Simulation summary

When the potassium barium bismuth oxide KBa2BiO5 (space group Immm, orthorhombic) is calculated with HISS+SOC (remark: doubtful), the direction-averaged hole mass m_h (harmonic mean) is 1.507 m₀. We ran OFR2 on InBi3SSeTe4 (space group Cm) (remark: doubtful) and found that its direction-averaged hole mass m_h (harmonic mean) is 0.309 m₀. We ran optPBE-vdW on Cd4AtCl7 (space group P1, triclinic) (remark: doubtful) and found that its direction-averaged hole mass m_h (harmonic mean) is 1.908 m₀. When Al2Ga3As3Sb2 (space group Cm, monoclinic) is calculated with MGGAC, the direction-averaged hole mass m_h (harmonic mean) is 0.242 m₀.